Calculated properties

Within r2SCAN with half a core hole, an O atom (neighbours In at 2.03 Å (which has 6 O), In at 2.04 Å (5 O), In at 2.19 Å (5 O)) in amorphous InGaZnO4 of low density (5.53 g/cm³) (defect-free, quenched sample 4, 1 eV broadening, energy scale calibrated to ZnO's measured peak) (remark: not checked against measurements; a learned potential made the glass) is found to have an oxygen K-edge photoabsorption cross section at peak 1 of 5 of 0.71 Mb, an O K-edge absorption cross section at the 2nd of 5 peaks of 0.84 Mb, an absolute height of the 3rd of 5 oxygen K-edge absorption peaks of 0.91 Mb, an O K-edge absorption cross section at the 4th of 5 peaks of 0.79 Mb and an O K-edge absorption cross section at the 5th of 5 peaks of 0.36 Mb.
Within PW6B95-D3(BJ)//ωB97X-D3(BJ), the reaction of SiH(CH₃)₃ with CH₃OH to form SiH(CH₃)₂(OCH₃) and CH₄ in the gas phase (remark: the same calculation in ωB97M-V missed its lab check on activation energies) is found to have an activation enthalpy at 298 K relative to the separated reactants on the singlet surface of 172.2 kJ mol⁻¹.
Within DFT-LDA, anatase TiO₂:Y,V (1 Y and 1 V at Ti sites, 8-formula-unit cell) (lowest arrangement found, stress-free, space group Cmm2, the ideal anatase cell's axes a ≤ b) (remark: not checked against measurements; functionals give different space groups) is found to have a lattice constant a of 3.668 Å, a b-axis lattice constant of 3.789 Å, a cell parameter along the c axis of 10.130 Å and a volume per f.u. of 35.20 Å^3.
C on Al's site next to a vacancy of Al in alpha-Al2O3 (space group R-3c) (charge 0, spin 1, about C1 symmetry, nucleus: O with 3 Al at 1.87 to 1.99 Å, with the most spin) was studied in HSE06 hybrid DFT (remark: the ground state is unsure), where its p contribution to the site's PAW-sphere spin magnetisation equals 0.644 electrons.